Simulation summary

With DFT-HSE06, we obtain for Al$_2$GaP$_3$ (Imm2) (temperature: 300, grain: 20) a lattice thermal conductivity along the c axis at 300 K (BTE, HSE06) of 42.71 W m⁻¹ K⁻¹.
Calculations on cadmium pyroborate (P$\bar{1}$) (temperature: 300) with DFT-HSE06 yield a lattice thermal conductivity along the c axis at 300 K (BTE, HSE06) of 2.25 W m⁻¹ K⁻¹.
With DFT-HSE06, we obtain for phenakite (beryllium orthosilicate) (temperature: 300) a lattice thermal conductivity along the c axis at 300 K (BTE, HSE06) of 80.77 W m⁻¹ K⁻¹.
With DFT-HSE06, we obtain for MgLi$_2$F$_4$ (P4$_1$22) (temperature: 300) a lattice thermal conductivity along the c axis at 300 K (BTE, HSE06) of 3.99 W m⁻¹ K⁻¹.
Calculations on PtPb$_2$O$_6$ (P4$_2$/mnm) (temperature: 300) with DFT-HSE06 yield a lattice thermal conductivity along the c axis at 300 K (BTE, HSE06) of 11.06 W m⁻¹ K⁻¹ and a HSE06 gain in phonon thermal conductivity at 300 K on removing isotope scattering of 0.22 %.
Calculations on magnesium zirconium trioxide (R$\bar{3}$) (temperature: 300, grain: 20) with DFT-HSE06 yield a lattice thermal conductivity along the c axis at 300 K (BTE, HSE06) of 8.78 W m⁻¹ K⁻¹.
With DFT-HSE06, we obtain for Y2Ge2O7 (P43212) (temperature: 300) a lattice thermal conductivity along the c axis at 300 K (BTE, HSE06) of 5.01 W m⁻¹ K⁻¹.
Calculations on Ga2GeSe (I-42d) (temperature: 300, grain: 1) with DFT-HSE06 yield a lattice thermal conductivity along the c axis at 300 K (BTE, HSE06) of 8.99 W m⁻¹ K⁻¹.